* Co8 Cu1 Ga6 Li1 Ni8 O32 in P-4m2: r2SCAN (remark: the magnetic order is undecided) net moment 0.21 μB/atom
* Ac1 Ca1 Cu4 in Immm: r2SCAN net moment 0.00 μB/atom
* O4 Sb1 Sn1 in Cmmm: r2SCAN+rVV10 net moment 0.00 μB/atom
* Au4 Ni1 Pd4 Ta1 in Cmmm: PBEsol net moment 0.00 μB/atom
* Bi7 Br1 Cl48 K24 in P-1: HSEsol net moment 0.00 μB/atom
* RaPdSi in Pnma: r2SCAN net moment 0.00 μB/atom
* O7 Ta2 Zr1 in C2/c: HSEsol net moment 0.00 μB/atom
* Ca2 Mg1 Sn1 Te4 in R-3m: r2SCAN+rVV10 net moment 0.00 μB/atom
* B2 Co9 O50 Si16 Ti3 in P1: r2SCAN+U+rVV10 (remark: the magnetic order is undecided) net moment 0.11 μB/atom
* Al1 Ge1 Se1 in R-3m: r2SCAN+rVV10 net moment 0.00 μB/atom
* CaCoB2 in Pnma: r2SCAN net moment 0.25 μB/atom
* Gd2 O10 Rb5 Sc3 in Cmcm: r2SCAN+rVV10 net moment 0.00 μB/atom